1. ScGaTe3 (space group Cmc21): r²SCAN+D3(BJ) (remark: without LO-TO splitting) highest optical phonon frequency at Γ 249 cm^-1
2. rhombohedral AlV3Nb2 (space group No. 166), under biaxial strain of -1.2% in the (11-20) plane: DFT-PBEsol (remark: without LO-TO splitting) highest optical phonon frequency at Γ 473 cm^-1
3. monoclinic ordered Ge0.125Si0.875 (space group No. 8), under biaxial strain of -1.6% in the (001) plane: DFT-HSE06 (remark: without LO-TO splitting) highest optical phonon frequency at Γ 533 cm^-1
4. rhombohedral ordered AlP0.5Sb0.5 (space group No. 160): DFT-PBEsol (remark: without LO-TO splitting) highest optical phonon frequency at Γ 414 cm^-1